| compound | space group | system | functional | remark | result | experiment |
|---|---|---|---|---|---|---|
| ZnTe | P-3m1 | neutral Te-on-Zn antisite, 36-atom cell, Zn-rich | HSE06+D3(BJ) | doubtful: it includes the strain energy of another functional's geometry | E_f 3.48 eV | - |
| Sc6ZrSe8 | I4/mmm | S substituting for Se (6-fold site), 1 in 16 | DFT (LDA) | - | substitution energy -0.98 eV | - |
| orthorhombic MgRuIn2 | Cmcm, #63 | (010) surface, 10.5 Å thick film | DFT-r2SCAN | - | vacuum work function 3.13 eV | - |
| orthorhombic silicon(IV) oxide | Cmc2_1, #36 | neutral interstitial oxygen, 24-atom supercell, O-rich conditions | MACE-MPA-0 (machine-learned potential) | - | E_f 1.69 eV | - |
| rhombohedral Fe3Ni | R-3m, #166 | (0001) surface, 4.8 Å thick film | DFT-HSE06 | - | density of states N(E) averaged over approximately E_F ± 0.2 eV 0.292 states/eV per atom; spin polarization near the Fermi level 5.14 %; maximum atom-resolved spin moment 3.265 μB | - |
| monoclinic Ca3Ni6Cu2Al | C2/m, #12 | - | DFT (LDA) | - | density of states N(E) averaged over approximately E_F ± 0.4 eV 0.655 states/eV per atom | - |
| cubic elemental iron | Fm-3m, #225 | (001) surface, 10.2 Å thick film | DFT-PBEsol | - | surface energy per unit area 3.08 J m⁻² | Fe (α (bcc), Im-3m): mean surface energy 2.2 J/m² |
| monoclinic Ag2In3Sn2 | C2/m, #12 | (110) surface, 8.4 Å thick film | HSEsol+SOC | doubtful | density of states N(E) averaged over approximately E_F ± 0.2 eV 0.314 states/eV per atom | - |
| TaNi2AlGe2 | I4mm | - | DFT-r2SCAN | - | calculated density 9.627 g/cm³; average distance from each atom to its closest neighbor 2.547 angstrom; a 4.058 angstrom; unit-cell edge length c 19.72 angstrom; avg. distance from Al to its 4 NNs 2.487 angstrom; avg. distance from Ge to its 4 NNs 2.510 angstrom | - |
| Cs3K2AuAs2 | - | (11-20) film, thickness ≈ 9 Å, indices referred to the ordered cell | HISS+SOC | - | theoretical electronic band gap 0.61 eV | - |
| monoclinic BaWN3 | C2/m, #12 | (110) surface, 14.9 Å thick film | r2SCAN+SOC | doubtful: it includes the strain energy of another functional's geometry | surface energy per unit area 0.65 J m⁻² | - |
| monoclinic Sc3SiSe2 | C2/c, #15 | neutral scandium vacancy defect (site 1 of 2), 36-atom cell, chemical potentials of the pure elements | DFT-r2SCAN | doubtful | E_f 2.94 eV | - |